Simulation summary

Crystal	Symmetry	Case	Theory	Remark	Result
clean monoclinic ZrO2(-111) surface	-	etch step SF4(g) → F (on 1 Zr) + SF3 (on 1 O and 2 Zr) (SF4 breaking its S-F bond), 1.33 nm² cell	r2SCAN+rVV10	-	zero-point correction to the adsorption energy before reaction 0.02 eV; zero-point correction to the reaction energy (from the separated reactants to the product) 0.03 eV
dimolybdenum carbide (Mo2C)	Pbcn, No. 60	Cr diffusing by the vacancy mechanism, on Mo's site, paired with a vacancy of Mo, axes a < c < b	r²SCAN	this method missed its lab check	activation energy of diffusion at a fixed vacancy concentration 2.46 eV
hydroxylated MgO(111) with 13.1 bridging OH/nm², plus 6.6 adsorbed HCl/nm²	-	0.92 nm² cell	r2SCAN+rVV10	a rebuilt layer, which a real surface needn't reach; from a provisional projection	mean Cl-Mg ICOHP (added Cl bonded to 1 Mg) -1.86 eV; mean Cl-Mg bond order ICOBI (added Cl bonded to 1 Mg) 0.25
amorphous In-Ga-Zn oxide (In:Ga:Zn = 5:1:6)	-	Ga atom (bonded to 4 O at 1.82 to 1.87 Å), defect-free, quenched sample 7	r²SCAN	such values missed their lab check; a learned potential made the glass	quadrupole coupling C_Q of ⁷¹Ga -6.3 MHz; field-gradient asymmetry η 0.67
Si2H6 on Si-terminated NbSi2(10-12) with 9.1 Cl atoms per nm² preadsorbed	-	1.53 nm² cell	optB88-vdW//rev-vdW-DF2	the layer has a lower arrangement that the search missed; the search may have missed a lower arrangement of the layer; may include a further rebuilding of the surface; a rough estimate, and no saddle	energy to press the molecule through the layer, relative to the gas 1.50 eV
clean Si(001)-(2×1) with its surface layer replaced by P	-	neutral S atom on Si's site, 2.36 nm² cell	RPBE//r2SCAN+rVV10	r2SCAN+rVV10 missed its lab check; may include the trapping of the dopant's carrier	segregation energy from the ninth atomic layer to the third atomic layer (under a dimer row) (negative if favourable) -0.02 eV; segregation energy from the ninth atomic layer to the fourth atomic layer (under a dimer row) (negative if favourable) 0.07 eV; segregation energy from the ninth atomic layer to the sixth atomic layer (negative if favourable) -0.01 eV
zircon (ZrSiO4)	-	Ce substitutional on Si, with the pure elements as reservoirs	HSE	a hybrid suits this metal reservoir poorly; not checked against measurements	formation energy with Fermi level at valence band top (charge -3) 19.35 eV
zinc blende gallium arsenide	F-43m, No. 216	Mn hopping between interstitial positions, path: the lowest for long-range travel, charge +1	HSE	-	migration barrier 0.31 eV